When tricarbonyl(trimethylenemethane)ruthenium adsorbed on α-cristobalite SiO2(101) surface with 4.9 NH2 groups per nm² (A = 1.63 nm² per cell) is calculated with transition-state theory on r²SCAN+rVV10 (remark: not checked against measurements; the slab has a lower form; the surface is metastable, as it has a lower form), the Arrhenius activation energy of molecular desorption (250 °C) is 0.46 eV, the log10 of the prefactor of molecular desorption in s⁻¹ (250 °C) is 16.9, the log10 of the rate constant of molecular desorption in s⁻¹ (150 °C) is 11.4 and the log10 of the rate constant of molecular desorption in s⁻¹ (250 °C) is 12.5.